At the GGA-PBEsol level, BaPbZr2O6 (space group I4mm) (-0.5% uniaxial strain along [100]) (remark: doubtful) shows a mean electron effective mass of 0.58 electron masses.
According to GGA-PBE, NaCrP2S7 (space group C2) has a mean electron effective mass of 0.76 electron masses.
At the GGA-PBEsol level, SnSiO4 (space group C2) shows a mean electron effective mass of 0.64 electron masses.
At the r²SCAN level, ordered BaZr0.5Ti0.5O3 (space group Fm-3m) (at 2.5 gigapascals) shows a mean electron effective mass of 0.65 electron masses.
According to mBJ, LiBiO3 (space group R-3c) (on the lattice of LiNbO3) has a mean electron effective mass of 0.66 electron masses.
According to PBE+rVV10L, ordered Y3Sc0.5In0.5N4 (space group P2/m) has a mean electron effective mass of 0.23 electron masses.
According to WC, YNbO4 (yttrium orthoniobate) (space group P2/c) has a mean electron effective mass of 1.91 electron masses.
According to revTPSS, YBi2O4Cl (space group P4/mmm) (ε_[001] = +1.5%, uniaxial) has a mean electron effective mass of 0.26 electron masses.
At the GLLB-SC level, CuPt-type In0.5Al0.5P shows a mean electron effective mass of 0.34 electron masses.
At the DFT-LDA level, Rb2PbGeO4 (space group C2) (with the lattice vectors of Cs2PbGeO4) (remark: doubtful) shows a mean electron effective mass of 1.73 electron masses.
According to r²SCAN, KBiTi2O6 (space group Fm-3m) (at 8 gigapascals) has a mean electron effective mass of 0.30 electron masses.
At the GLLB-SC level, ordered Sc0.8In0.2N (space group Immm) (+2.4% strain along [001], no Poisson relaxation) shows a mean electron effective mass of 0.41 electron masses.
According to r²SCAN, Sb2Ti2O7 (space group Fd-3m) has a mean electron effective mass of 0.74 electron masses.
At the DFT-LDA level, ordered Sc0.5Ga0.5N (space group P3m1) (+3.6% shear, axes [11-20] and [0001]) shows a mean electron effective mass of 0.27 electron masses.
According to GGA-PBEsol, Sn2PO4Cl (space group Ama2) (biaxial ε∥ = -1.6%, (001) plane) has a mean electron effective mass of 0.38 electron masses.
According to PBE+D3(BJ), ZnIn2Se4 (zinc indium selenide) (space group Aem2) has a mean electron effective mass of 0.10 electron masses.